Simulation summary

When a free-standing 0.77 nm diameter [100] nanowire of NiSi [Pnma] (20-atom Ni10Si10 repeat unit, axial transport at 300 K) is calculated with PBEsol on rescaled r²SCAN geometries (remark: not checked against measurements; partly reconstructed from the ideal cut), the Sharvin conductance is 2.50 G₀, the specific ballistic conductance Gb/A is 0.419 ×10¹⁵ S/m², the bulk-normalized ballistic conductance per area is 0.640 and the ratio of electrical conductivity to that of the bulk for a common constant relaxation time is 0.190.
We ran r²SCAN on a near-interface Si vacancy in HfO2/Si(001) (in Si, 1.7 Å from interface 1 (upper Si(001) face in contact with HfO2), site coordinated by 4 Si) (remark: one site in one model; shallow levels aren't counted; includes a wider rearrangement of the stack) and found that its stable charge state q for EF = EV (Si) is 1 e and its defect charge state with the Fermi level at the Si conduction band edge is -1 e.
When a surface Ga atom (bonded to 3 O, and to Cl of the adsorbate; 1.3 Å below the adsorbate-free surface's top heavy atom) beside reacted Si2Cl6 (split into Cl5Si2 (on O) and Cl (on Ga)) on amorphous InGaZnO4 with 6.9 OH groups/nm² (adsorbed at an areal density of 0.86/nm²) is calculated with HSE06 ΔSCF on r²SCAN+rVV10 geometries (remark: its lab check passed, but had no case like this; one small patch, and a learned potential made the glass; the surface is metastable, as it has a lower form; its calibration, in a metal, may not carry over; other products may be lower), the Ga 2p3/2 core ionization energy (relative to the vacuum level of the surface with no adsorbate, calibrated using one experimental peak) is 1122.60 eV.
When the vapor-phase oxidative addition (OA) step Pt(CH3)2(CO)2 + H2 → PtH2(CH3)2(CO)2 is calculated with CCSD(T)//ωB97X-D3(BJ) (remark: the same calculation in ωB97M-V missed its lab check on activation energies; its basis overbinds saddles with such heavy atoms, so the barrier is probably too low), the enthalpy of activation at 298 K (singlet pathway, from separated reactants) is 106.5 kJ/mol.
When the etch step (*Si)GeCl3 + HCl(g) → *SiH + GeCl4(g) (HCl breaking the last Ge-Si back bond; once the site has reacted with 2 Cl2; Ge in place of the reacting Si atom) on silicon (100)-(2×1) with a single chlorine on each dimer atom (1.18 nm² surface cell) is calculated with RPBE//r²SCAN+rVV10 (remark: not checked against measurements; includes the strain of a crowded layer), the adsorption energy before reaction (negative if bound) is 0.02 eV, the overall reaction energy, separated reactants to separated products is -3.69 eV, the energy of reaction from the isolated reactants to the adsorbed products, without desorption is -3.53 eV and the ΔE_des of the gaseous product is -0.15 eV.
When a Si atom (in C5H13O2Si; bonded to 2 O and C, and to O of the surface) of the adsorbed product of the step O-H* + Si(nPr)(OMe)3 → O-Si(nPr)(OMe)2* + MeOH on α-cristobalite SiO2(101) surface with 4.9 single silanol groups per nm² (adsorbed at an areal density of 0.61/nm²) is calculated with PBEsol ΔSCF on r²SCAN+rVV10 geometries (remark: not checked against measurements; the product may have lower forms), the core-level Si 2p3/2 binding-energy shift (relative to Si bonded to 3 O and C in gaseous Si(nPr)(OMe)3) is 0.77 eV.
When the gas-phase dissociative electron attachment e⁻ + TiCl(OEt) → Ti(OEt)⁻ + Cl is calculated with B2GP-PLYP-D3(BJ)//ωB97X-D3(BJ) (remark: not checked against measurements), the thermochemical reaction threshold ΔE(0 K) is 4.67 eV.
When perovskite CaTiO3 with 2 interstitial H and 1 Ca vacancy in 8 formula units (lowest arrangement found, stress-free, space group P1, pseudocubic axes a ≤ b ≤ c) is calculated with PBEsol (remark: not checked against measurements; the cell is polar, so this may be a frozen ferroelectric's response; includes local shifts around the defects), the ionic dipole moment per unit volume from formal charges is 17.1 μC/cm².
We ran PBE0-D3(BJ) on r²SCAN+rVV10 geometries on the reaction Hf-O + H2O → Hf-OH + H-O of one molecule with one Hf-O bond in non-crystalline HfSiO4 (a single typical 2.07 Å bond between the attacked Hf (bound to 6 O) and the leaving O (bound to 3 Hf, angles to the bond 98° and 138°)) (remark: a learned potential made the glass) and found that its calculated gamma-point energy gap of the simulation cell before exposure to the molecule is 6.72 eV and its calculated zone-centre energy gap of the cell before the neighbouring molecule reacts is 6.79 eV.
We ran r²SCAN on an O atom (bonded to 4 In; to 3 In without the defect; 2.95 Å from the defect) at an O vacancy holding one H (charge +1; as H on metal; the missing O was bonded to 3 In; nearest metals In at 2.2 Å, In at 2.2 Å, In at 2.3 Å, In at 3.8 Å and In at 3.8 Å) in amorphous In2O3 (a-In2O3) (remark: such values missed their lab check; a learned potential made the glass) and found that its NQCC C_Q for ¹⁷O is -3.51 MHz and its asymmetry ηQ of the quadrupole coupling tensor is 0.86.
When adsorbed SiOH on Ru(10-15) is calculated with RPBE//rev-vdW-DF2 (remark: the same calculation in rev-vdW-DF2 missed its lab check), the reaction energy to form it from the gases H2O, SiH4 and H2 is -2.68 eV.
We ran HSE06 on a nearest-neighbor V_{Hf}–V_{O} pair in HfO2 [Pca2_1] (charge -1, spin 1/2, on the O site with 3 Hf at a mean 2.10 Å, about C1 symmetry, nucleus: O with 3 Hf at 2.03 to 2.14 Å, 2.72 Å from the atom with the most spin) (remark: this charge is never the stable one; the electron may be partly the host's own) and found that its spin-up minus spin-down p occupation in the atom's PAW sphere is 0.014 electrons.
We ran rev-vdW-DF2 on adsorbed AlH2I on Cu(111) (remark: this method missed its lab check) and found that its energy of adsorption (negative = exothermic) is -1.97 eV and its formation energy, ΔE_form, using solid Al, HI gas and H2 gas as references is -2.02 eV.
When the reaction Si3H8(g) + H* → Si2H5* + SiH4(g) (exchange with a surface group; the molecule's Si atom gives one of its own H atoms to the leaving group, and takes the surface's) at a surface Ge atom next to Si on H-covered Si(001)-2×1 (2.36 nm² cell) is calculated with r²SCAN+rVV10, the R(Si-Ge) in the transition-state geometry, new bond is 3.09 Å, the distance between Si and H at the transition state, the shorter of two bonds the reaction forms is 1.60 Å, the TS bond distance Si-H, longer of the two bonds formed in the reaction is 2.28 Å, the R(Si-Si) in the transition-state geometry, bond broken is 2.84 Å, the transition-state interatomic distance of the Si–H bond broken in the reaction is 1.69 Å and the transition-state interatomic distance of the Ge–H bond broken in the reaction is 1.56 Å.
We ran a collision-limit estimate on ωB97M-V//PBE0-D3(BJ) on the gas-phase reaction BBr3(NHMe2) → BBr3 + HNMe2 (remark: not checked against measurements) and found that its upper limit of log10 k∞ (k∞ in s⁻¹) at 200 °C is 3.0, its upper limit of log10 k∞ (k∞ in s⁻¹) at 300 °C is 5.8 and its upper limit of log10 k∞ (k∞ in s⁻¹) at 400 °C is 7.7.
We ran PBE0-D3(BJ)/SMD//B3LYP-D4 with no outer waters and a literature proton hydration energy on the aqueous half-reaction [MnO3(OH)] + e⁻ ⇌ [MnO3(OH)]⁻ (remark: the same calculation in ωB97M-V/SMD missed its lab check; the method's mean absolute error on like measurements is 0.38 V) and found that its standard electrode potential vs SHE is 1.89 V.